First-principles data

- In6Sc9NaK2Se18 in #63: r2SCAN+rVV10 enthalpy of formation -1.5 eV/atom
- Tl3SbS3 in #160: r2SCAN+rVV10 enthalpy of formation -0.4 eV/atom
- Bi2Pd15Ca3 in #194: BEEF-vdW enthalpy of formation -0.4 eV/atom
- Ga2Zn2BaN4 in #84: GGA-PBEsol enthalpy of formation -0.4 eV/atom
- Sr15Ti16N32 in P4mm: GGA-PBEsol enthalpy of formation -1.4 eV/atom
- Zn3Cs4As2S2 in #49: HSE06+D3 enthalpy of formation -0.8 eV/atom
- Sc2GeSe in #63: r²SCAN enthalpy of formation -1.4 eV/atom
- Sr6SnO8 in Fm-3m: HSE enthalpy of formation -2.6 eV/atom
- PaO4B in #2: r²SCAN enthalpy of formation -3.3 eV/atom
- ZnCu17P9 in #119: revTPSS enthalpy of formation 0.0 eV/atom
- La11AgNb4O28 in P1: HSE enthalpy of formation -3.2 eV/atom
- InLuF6 in #31: r²SCAN enthalpy of formation -3.6 eV/atom